Calculated properties

dehydrated amorphous SiO2 with strained, exposed Si sites and 1.4 free OH/nm², C atom (bonded to 2 H, C and P) of intact adsorbed BuPO3H2, coverage = 0.69/nm2
functional: r2SCAN ΔSCF on r2SCAN+rVV10 geometries
remark: its lab check passed, but had no case like this; one small patch, and a learned potential made the glass; the surface is metastable, as it has a lower form; at best metastable, as a reacted form is lower
BE(C 1s) relative to E_vac of the surface prior to adsorption (single-line experimental calibration): 291.88 eV

bare Ru(0001), C atom (in C2H6N; bonded to 3 H and N; one of 2 alike) of reacted Sn(NMe2)4 (split into C6H18N3Sn (on Ru) and C2H6N (on Ru)), coverage 0.99 per nm²
functional: RPBE ΔSCF on r2SCAN+rVV10 geometries
remark: its lab check passed, but had no case like this; other products may be lower
C 1s core-level binding energy (CLBE, Fermi-level reference, aligned to one measured peak): 285.18 eV

bare CoSi2(111), ending in a Si-Co-Si trilayer, C atom (bonded to 2 H and C, and to Si of the surface; one of 2 alike) of intact adsorbed C2H4, coverage 0.91 per nm²
functional: PBEsol ΔSCF on r2SCAN+rVV10 geometries
remark: its lab check passed, but had no case like this
C 1s core-level binding energy (CLBE, Fermi-level reference, aligned to one measured peak): 283.65 eV

β-Si3N4(0001) termination carrying 6.0 NH2 + 6.0 NH per nm², C atom (in C5H5Ru; bonded to H, 2 C and Ru; one of 5 alike) of the adsorbed product of the step N-H* + RuCp2 → N-Ru(C5H5)* + CpH, coverage = 0.67/nm2
functional: HSE06 ΔSCF on r2SCAN+rVV10 geometries
remark: its lab check passed, but had no case like this; the product may have lower forms
BE(C 1s) relative to E_vac of the surface prior to adsorption (single-line experimental calibration): 289.09 eV

bare (110)-oriented molybdenum surface, C atom (bonded to 3 H and N; one of 2 alike) of intact adsorbed HNMe2, coverage = 0.89/nm2
functional: PBEsol ΔSCF on r2SCAN+rVV10 geometries
remark: its lab check passed, but had no case like this
C 1s core-level binding energy (CLBE, Fermi-level reference, aligned to one measured peak): 285.74 eV

hydroxylated monoclinic HfO2(-111) surface (2.3 terminal OH/nm², 2.3 bridging OH/nm²), C atom (bonded to H, O and C, and to O of the surface) of intact adsorbed butanal, coverage = 0.76/nm2
functional: PBEsol ΔSCF on r2SCAN+rVV10 geometries
remark: its lab check passed, but had no case like this; a bond of the surface opens
BE(C 1s) relative to E_vac of the surface prior to adsorption (single-line experimental calibration): 292.21 eV

OH- and H-passivated Si(100)-2×1 (one of each per dimer, OH lining one side of the row and H the other), C atom (in C11H24N3Zr; bonded to H, 2 C and Zr; one of 5 alike) of reacted ZrCp(NMe2)3 (turned into C11H24N3Zr (with H from the slab, on O)), coverage = 0.85/nm2
functional: HSE06 ΔSCF on r2SCAN+rVV10 geometries
remark: its lab check passed, but had no case like this; other products may be lower
BE(C 1s) relative to E_vac of the surface prior to adsorption (single-line experimental calibration): 289.60 eV

clean α-Al2O3(0001), C atom (in CH3; bonded to 3 H, and to Al of the surface; one of 2 alike) of reacted InMe3 (split into CH3In (on O) and 2 × CH3 (on Al)), coverage = 0.73/nm2
functional: PBEsol ΔSCF on r2SCAN+rVV10 geometries
remark: its lab check passed, but had no case like this; other products may be lower
BE(C 1s) relative to E_vac of the surface prior to adsorption (single-line experimental calibration): 288.40 eV